r2SCAN+rVV10 predicts that CNCl [Pmmn] has a calculated density of 1.79 g/cm³, a signed distance to the hull of all other phases (positive above) of 460 meV atom⁻¹ and an energy of cohesion of 4.29 eV/atom.
r2SCAN+U gives HfV<sub>2</sub>O<sub>5</sub> [C2/c] a calculated density of 6.60 g/cm³ and a signed distance to the hull of all other phases (positive above) of 65 meV atom⁻¹.